DFT results

- Ta2O5 [Cmmm], (010) surface, 13.1 Å film: GGA-PBEsol (remark: doubtful: it includes the strain energy of another functional's geometry) surface energy per unit area 0.84 J m-2
- zinc blende cadmium oxide (110) surface, slab thickness = 3.6 Å: MACE-MPA-0 (machine-learned potential) surface energy per unit area 0.58 J m-2 [experiment: CdO (Fm-3m): mean surface energy = 0.5 J/m² (rough surface enthalpy from heat of dissolution of powder, heat of solution calorimetry)]
- InAlPSb (11-20) surface [R3m, no. 160], slab thickness = 6.4 Å: PET-OMat-S (machine-learned potential) surface energy per unit area 0.55 J m-2
- NiAs-type PtSn (10-10) surface [P6_3/mmc, no. 194], slab thickness = 14.3 Å: PET-OMat-S (machine-learned potential) surface energy per unit area 0.77 J m-2
- TiSnS4 (110) surface [Imma, no. 74], slab thickness = 10.2 Å: MACE-MPA-0+D3(BJ) (machine-learned potential) surface energy per unit area 0.59 J m-2
- SnSiO4 (010) surface [Cmmm, no. 65], slab thickness = 16.1 Å: GGA-PBE (remark: doubtful: it includes the strain energy of another functional's geometry) surface energy per unit area 1.10 J m-2
- SiGeO4 (010) surface [Cmmm, no. 65], slab thickness = 6.2 Å: rigid-ion Morse (force field) surface energy per unit area 1.68 J m-2
- Al2CS (11-20) surface [R3m, no. 160], slab thickness = 10.4 Å: PET-MAD-S 1.6 (machine-learned potential) surface energy per unit area 1.28 J m-2